DFT-PBEsol gives LaBiAl2O6 (P-3m1) an onset of strong absorption (10 per μm) of 3.767 eV, a reflectance at 589 nm of 16.28 %, a refractive index at 589 nm of 2.353, an extinction coefficient at 589 nm of 0.000, a refractive index at 193 nm of 2.296 and an extinction coefficient at 193 nm of 0.934.
TPSSh gives Mg2 Pb1 Te4 Zn1 (#6) (+1.5% [100] uniaxial strain, lateral dimensions fixed) an onset of strong absorption (10 per μm) of 2.471 eV, a reflectance at 589 nm of 28.07 %, a refractive index at 589 nm of 3.253, an extinction coefficient at 589 nm of 0.040, a refractive index at 193 nm of 1.658 and an extinction coefficient at 193 nm of 2.130.
DFT-HSE06 gives Hg1 Mg2 S4 Zn1 (#8) (-1.5% biaxial strain parallel to (010)) an onset of strong absorption (10 per μm) of 3.504 eV, a reflectance at 589 nm of 15.65 %, a refractive index at 589 nm of 2.309, an extinction coefficient at 589 nm of 0.000, a refractive index at 193 nm of 2.783 and an extinction coefficient at 193 nm of 0.826.
DFT-PBEsol predicts that nickel tantalate (#65) (remark: not the ground state) has an onset of strong absorption (10 per μm) of 2.184 eV, a reflectance at 589 nm of 25.39 %, a refractive index at 589 nm of 2.973, an extinction coefficient at 589 nm of 0.394, a refractive index at 193 nm of 1.759 and an extinction coefficient at 193 nm of 1.294.
DFT-PBEsol gives CaHfPb2O6 (F-43m) an onset of strong absorption (10 per μm) of 3.536 eV, a reflectance at 589 nm of 19.85 %, a refractive index at 589 nm of 2.607, an extinction coefficient at 589 nm of 0.000, a refractive index at 193 nm of 2.016 and an extinction coefficient at 193 nm of 1.441.
r2SCANh predicts that Pb2 Se4 Sn1 Zn1 (#6) has an onset of strong absorption (10 per μm) of 2.507 eV, a reflectance at 589 nm of 29.44 %, a refractive index at 589 nm of 3.372, an extinction coefficient at 589 nm of 0.015, a refractive index at 193 nm of 1.369 and an extinction coefficient at 193 nm of 2.005.
DFT-PBEsol predicts that Ga2 In1 N5 Y2 (#107) (in the unit cell of Sc2InGa2N5) has an onset of strong absorption (10 per μm) of 2.670 eV, a reflectance at 589 nm of 28.70 %, a refractive index at 589 nm of 3.271, an extinction coefficient at 589 nm of 0.332, a refractive index at 193 nm of 2.213 and an extinction coefficient at 193 nm of 1.867.
DFT-r2SCAN gives Ge2 Pb1 Si5 (#25) an onset of strong absorption (10 per μm) of 1.811 eV, a reflectance at 589 nm of 43.18 %, a refractive index at 193 nm of 0.886 and an extinction coefficient at 193 nm of 2.654.
evGW0@r2SCAN predicts that CdSe (I-43m) has an onset of strong absorption (10 per μm) of 3.080 eV, a reflectance at 589 nm of 17.70 %, a refractive index at 589 nm of 2.453, an extinction coefficient at 589 nm of 0.011, a refractive index at 193 nm of 2.037 and an extinction coefficient at 193 nm of 1.781. In the lab, CdSe (wurtzite, P63mc) shows a refractive index of 2.55 (at 860 nm).
DFT-PBEsol gives B2 Li1 Na1 P4 Rb4 (#8) (in the unit cell of K4NaLiB2P4) an onset of strong absorption (10 per μm) of 2.204 eV, a reflectance at 589 nm of 29.91 %, a refractive index at 589 nm of 3.400, an extinction coefficient at 589 nm of 0.209, a refractive index at 193 nm of 1.704 and an extinction coefficient at 193 nm of 1.479.
DFT-r2SCAN gives Ag1 Al2 Li1 Se8 Sn2 (#44) (+1.5% [001] uniaxial strain, lateral dimensions fixed) an onset of strong absorption (10 per μm) of 2.558 eV, a reflectance at 589 nm of 25.32 %, a refractive index at 589 nm of 2.981, an extinction coefficient at 589 nm of 0.342, a refractive index at 193 nm of 1.890 and an extinction coefficient at 193 nm of 2.260.
DFT-PBEsol predicts that perovskite magnesium metagermanate (#62) has an onset of strong absorption (10 per μm) of 4.077 eV, a reflectance at 589 nm of 12.37 %, a refractive index at 589 nm of 2.085, an extinction coefficient at 589 nm of 0.000, a refractive index at 193 nm of 2.118 and an extinction coefficient at 193 nm of 0.637. As measured, MgGeO3 (phase not stated) has a refractive index of 1.741 (at 589 nm, least principal value).
DFT-PBEsol predicts that Cd2 Lu1 O6 Sb1 (#12) has an onset of strong absorption (10 per μm) of 3.379 eV, a reflectance at 589 nm of 16.70 %, a refractive index at 589 nm of 2.371, an extinction coefficient at 589 nm of 0.146, a refractive index at 193 nm of 2.491 and an extinction coefficient at 193 nm of 0.715.
DFT-r2SCAN predicts that tetragonal strontium stannate (at 3 GPa) has an onset of strong absorption (10 per μm) of 4.333 eV, a reflectance at 589 nm of 11.11 %, a refractive index at 589 nm of 2.000, an extinction coefficient at 589 nm of 0.000, a refractive index at 193 nm of 2.294 and an extinction coefficient at 193 nm of 0.301.
DFT-PBEsol gives InS (Pnnm) (remark: doubtful: it relaxed to a cell whose proportions differ from the given one's by over 8%) an onset of strong absorption (10 per μm) of 1.773 eV, a reflectance at 589 nm of 36.31 %, a refractive index at 589 nm of 3.933, an extinction coefficient at 589 nm of 0.604, a refractive index at 193 nm of 1.756 and an extinction coefficient at 193 nm of 2.204.
DFT-HSE06 predicts that Au1 Se3 Th1 Tl1 (#63) has an onset of strong absorption (10 per μm) of 2.877 eV, a reflectance at 589 nm of 27.52 %, a refractive index at 589 nm of 3.207, an extinction coefficient at 589 nm of 0.000, a refractive index at 193 nm of 1.807 and an extinction coefficient at 193 nm of 1.611.